compound  system  theory  remark  transition level above valence band of orthorhombic HfO2 (+3/+2) [eV]
oxygen vacancy with an added nitrogen atom near the interface of orthorhombic HfO₂(100) deposited on amorphous SiO₂  0.7 Å into the orthorhombic HfO2 from interface 1  HSE06  one site in one model; the defect moves or rebonds away from this site; includes a wider rearrangement of the stack; this method missed its lab check  2.27